| crystal | symmetry | system | functional | remark | result |
|---|---|---|---|---|---|
| amorphous Si3N4 with 4.3 NH2 and 4.3 NH per nm² | - | MoCl5 adsorbed on a full inhibitor layer of 2,2,6,6-tetramethyl-3,5-heptanedione (enol) (bound by Hthd + NH2* → C11H19O2* + NH3; 1.7 per nm²), 1.16 nm² cell, gas at 10 Pa | transition-state theory on rev-vdW-DF2//r²SCAN+rVV10 | not checked against measurements; its electronic state is in doubt; one patch of a glass that a learned potential made; the slab has a lower form; with estimated vibrations | log10 θ_eq of the intact molecule at 400 °C, neglecting reactions -8.1 |
| zinc-blende AlP | F-43m | interstitial Si | HSE06 | the guest may have taken a host atom's site | nearest-neighbour Si–P distance, charge state +4 2.26 Å |
| isolated neutral Ga–Sr atom pair | - | lowest-lying state found, central collision (b = 0), energy in the centre-of-mass frame | scalar-relativistic LDA | not checked against measurements | distance of closest approach r_0 at E = 1 eV 2.202 Å; distance of closest approach r_0 at E = 3 eV 1.998 Å; distance of closest approach r_0 at E = 10 eV 1.684 Å; distance of closest approach r_0 at E = 30 eV 1.382 Å; distance of closest approach r_0 at E = 100 eV 1.075 Å; distance of closest approach r_0 at E = 300 eV 0.825 Å |
| gas-phase dissociative ionization e⁻ + BF3(OMe2) → BF3⁺ + Me2O + 2 e⁻ | - | - | CCSD(T)//ωB97X-D3(BJ) | not checked against measurements | 0 K thermochemical threshold energy 16.24 eV |